At the PBEsol level, a neutral O interstitial in Mg2Rh4SnGe (P4/mmm) (32-atom cell, from the pure elements) shows an energy of formation of -0.40 eV. At the HSE06 level, Mg2Zn2CdSe4Te (Cm) shows a calculated band gap of 1.57 eV. According to r2SCAN, the Sb_Te defect in CuZn2GaTe4 (I-42m) (1 out of 16) has a calculated largest gap near EF of 1.006 eV and a calculated HOMO-LUMO energy gap ΔEHL of 0.000 eV. At the r2SCAN level, V7Co6(10-11) surface (R-3m) (4.0-Å-thick slab) shows a surface energy σ of 3.22 J/m2. At the rev-vdW-DF2 level, Pd substituting for Ni (4-fold site) in Ca2RhNi3Sb4 (C222) (1 in 9) (remark: doubtful: it includes the strain energy of another functional's geometry) shows a substitution energy of -0.69 eV. At the r2SCAN+D4 level, the Hg_Na defect in Fr2NaTlCl6 (Fm-3m) (1 out of 4) shows a substitution energy of 3.14 eV. According to PBEsol, LaCoPoO6(11-20) surface (P312) (5.2-Å-thick slab) has a mean distance to the closest neighbouring atom of 1.888 Å, a film thickness (nucleus to nucleus) of 4.586 Å and a minimum distance between any two atoms of 1.669 Å. At the SCAN+rVV10 level, HfTiGe (P31m) shows a near-Fermi-level density of states (DOS, window half-width ≈ 0.4 eV) of 0.605 states/eV per atom.